* Li2EuSb2 (space group P4/nmm): DFT-PBE E_f -0.76 eV atom⁻¹
* P3BrCl14 (space group I4/m): r²SCAN+D4 E_f -0.78 eV atom⁻¹
* RbFe2S3 (space group Cmcm): DFT-r2SCAN E_f -0.93 eV atom⁻¹
* Cs2Be2(SO4)3 (space group P1): DFT-r2SCAN E_f -1.98 eV atom⁻¹
* Mg3Pd5O12 (space group Immm): DFT-r2SCAN E_f -1.22 eV atom⁻¹
* Li2CuP (space group F-43m): DFT-r2SCAN E_f -0.56 eV atom⁻¹
* KBaRuO4 (space group C2/m): DFT-r2SCAN E_f -1.91 eV atom⁻¹
* Ra2ScNbO6 (space group R-3m): DFT-r2SCAN E_f -3.31 eV atom⁻¹
* Mg(NH2)Br (space group C2221): r²SCAN+rVV10 E_f -0.96 eV atom⁻¹
* NaInSe2 (space group R-3m): r²SCAN+rVV10 E_f -1.01 eV atom⁻¹
* CsBiMo2O8 (space group P-3): r²SCAN+rVV10 E_f -2.04 eV atom⁻¹
* ScB2N3 (space group Cmc21): DFT-r2SCAN E_f -1.32 eV atom⁻¹
* layered perovskite K2ZnF4: PBE0 E_f -2.75 eV atom⁻¹
* Li3W2N4 (space group R-3m): DFT-r2SCAN E_f -0.77 eV atom⁻¹
* CsAsBr6 (space group R-3): DFT-r2SCAN E_f -0.69 eV atom⁻¹
* LiIrB (space group Pnma): DFT-r2SCAN E_f -0.42 eV atom⁻¹
* Ta8HgSe (space group P4/nmm), spin-restricted: r²SCAN+rVV10 E_f -0.11 eV atom⁻¹
* NaCuNiF6 (space group P312): r²SCAN+U E_f -2.22 eV atom⁻¹
* TiH2(BH4) (space group Pban): DFT-PBE E_f -0.10 eV atom⁻¹
* HoPt4Au2Hg (space group I4/mmm): vdW-DF3-opt2 E_f -0.47 eV atom⁻¹
* NaAgTe (space group Pnma): DFT-r2SCAN E_f -0.66 eV atom⁻¹
* ordered Ge0.5Si0.5H (space group P213): DFT-r2SCAN E_f 0.09 eV atom⁻¹
* LiF (space group P63/mmc): DFT-r2SCAN E_f -3.13 eV atom⁻¹; vs measured: LiF (rock salt, Fm-3m): formation enthalpy -146 kcal/mol
* CaSO4 (space group Fmm2): DFT-r2SCAN E_f -2.39 eV atom⁻¹; vs measured: CaSO4 (alpha soluble): formation enthalpy -1425.2 kJ/mol